Compound	Symmetry	System	expt.	Method	EA [eV]
(111) germanium-I surface	-	9.8 Å film with H-terminated surfaces	-	WC	4.00
SiP (silicon monophosphide)	-	sheet	-	PBE	3.96
monoclinic HfZrSSe₃	Pm	sheet, 2-layer-thick film	-	PBE+D3(BJ)	5.20
ZrF₂ (zirconium(II) fluoride)	-	sheet	-	PBEsol	2.71
(001) monoclinic hafnium(IV) oxide surface	-	film 10.3 angstroms in thickness	HfO2 (phase not stated): electron affinity = 2.5 eV	PBE	3.26
(010) orthorhombic silver aluminium oxide surface	-	film 3.4 angstroms in thickness	-	RPBE	4.34
tetragonal ZrTiO₄ (zirconium titanate)	I-4m2	(100) surface plane, film 3.9 angstroms in thickness	-	PBE	3.61
monoclinic SnGeSe₄	C2/m	sheet, 2-layer-thick film	-	HSEsol	5.61